{"compound": "trigonal Co5Pt3Ni6", "space_group": "#156", "system": "nickel-site copper (site 6 of 6), with 5.56% copper", "method": "PBEsol", "density of states within about 0.4 eV of the Fermi level [states/eV per atom]": 1.208, "spin polarisation near the Fermi level [%]": -64.13, "net spin moment of the cell [μB]": 39.46, "largest spin moment on one atom [μB]": 1.855}
{"compound": "tetragonal Ta2CoNi5Al4", "space_group": "#139", "method": "r²SCAN", "remark": "doubtful: the average over energy may be far from the value at the Fermi level itself, and can even change the other way", "density of states within about 0.4 eV of the Fermi level [states/eV per atom]": 0.663}